Simulation summary

| compound | system | method | shortest nitrogen-iridium distance [angstrom] | Bader charge of the N solute [e] | solute-induced expansion normal to the boundary (relative to the clean boundary) [angstrom] |
|---|---|---|---|---|---|
| N at the Σ3 (112)[1-10] symmetric tilt grain boundary in fcc Ir | interstitial, 1.38 solute atoms per nm² | r²SCAN | 1.97 | -0.93 | 0.07 |